Simulation summary

We ran EAM (force field) on CoPt3Cu3Ni (space group C2) (remark: doubtful: the cell and its end members may not have kept one structure) and found that its CoPt3Ni4–CoPt3Cu4 mixing energy (Imm2 endmembers as reference) is -0.517 meV/atom.
When Co2Pt6Cu5Ni3 (space group C2) is calculated with r2SCAN (remark: doubtful: the cell and its end members may not have kept one structure), the CoPt3Ni4–CoPt3Cu4 mixing energy (Imm2 endmembers as reference) is 22.42 meV/atom.